Calculated properties

LDA run on SrAuIn2Ge (I4mm, #107), substitutional yttrium impurity at the strontium site, 1 in 5 (remark: doubtful: it includes the strain energy of another functional's geometry) finished: substitution energy = 0.87 eV
r²SCAN run on Sn3As2Se6 (P-3, #147), substitutional antimony impurity at the tin site (6-fold site), 1 in 9 finished: substitution energy = 1.24 eV